Simulation summary

## SrY4Se5 in C2/m
r2SCAN meta-GGA results
lattice constant a: 13.73 Å
lattice constant b: 4.129 Å
lattice constant c: 10.14 Å
density: 5.562 g/cm³
mean distance to the nearest neighbour: 2.865 Å
β of the conventional cell: 119.5 °

## Cs3Ag2Cl3Br2 in Fmmm, Te substituting for Cl (next to 6 Cs), 1 in 9
DFT (PBEsol) results
remark: doubtful
net spin moment of the cell: 0.113 μB
largest spin moment on one atom: 0.131 μB

## La3Ni2Si3 in Cmcm, (110) surface, 7.6 Å film
N12 results
density of states within about 0.2 eV of the Fermi level: 0.820 states/eV per atom

## TaNbMo2 in P4/mmm
r²SCAN+SOC results
density of states within about 0.4 eV of the Fermi level: 0.700 states/eV per atom

## triclinic Bi3 S4 Sb3 Te5 in P1
BEEF-vdW results
remark: doubtful: it includes the strain energy of another functional's geometry
formation energy: -0.20 eV/atom

## hexagonal Au1 Cu1 O2 in P63/mmc, nitrogen substituting for oxygen, 1 in every 16 substituted
r2SCAN meta-GGA results
substitution energy: 3.17 eV

## rhombohedral Co1 Si4 Ti1 in R-3m, nickel substituting for silicon (6-fold site), 1 in every 16 substituted
r2SCAN meta-GGA results
substitution energy: 0.81 eV

## tetragonal Co1 Fe3 Ni1 (110) in P4mm, 5.2 Å thick
HSE06 hybrid DFT results
density of states within about 0.2 eV of the Fermi level: 0.241 states/eV per atom
spin polarisation near the Fermi level: -23.81 %
largest spin moment on one atom: 3.381 μB

## MgTl2SnTe4 in I-42m, Ga substituting for Sn, 1 in 4
r²SCAN-L results
remark: doubtful: it includes the strain energy of another functional's geometry
substitution energy: 0.29 eV

## monoclinic As3 In5 S3 in Pm, neutral indium vacancy (next to 3 As and 1 S), 33-atom supercell
r²SCAN+rVV10 results
remark: doubtful: the moment doesn't fit the electron count, so bands are partly filled on this k-mesh
net spin moment of the cell: 0.667 μB
largest spin moment on one atom: 0.130 μB

## trigonal Cu1 O6 Sr1 Te1 in P312, neutral interstitial lithium atom, 27-atom supercell
r2SCAN meta-GGA results
largest shift of a host atom: 0.163 Å

## Sr2Ag3AlSn4 in P-4m2
r²SCAN+rVV10+SOC results
density of states within about 0.4 eV of the Fermi level: 0.254 states/eV per atom

## cubic Ga1 Li1 Pt1 Zr1 in F-43m
HSE12 results
calculated smallest direct gap: 2.565 eV
hole mass (harmonic mean over directions): 0.642 m_e

## tetragonal Cs2 H4 Ni1 (100) in I4/mmm, 9.1 Å thick
DFT (PBEsol) results
ionization potential: 3.08 eV

## orthorhombic Ba1 O8 Si2 U1 in Cmcm, antimony substituting for silicon, 1 in every 4 substituted
r2SCAN meta-GGA results
substitution energy: 6.53 eV

## trigonal Li1 Lu1 S1 Te1 (11-20) in P3m1, 12.2 Å thick
PET-OMAD-S+D3(BJ) (machine-learned potential) results
surface energy: 0.78 J/m2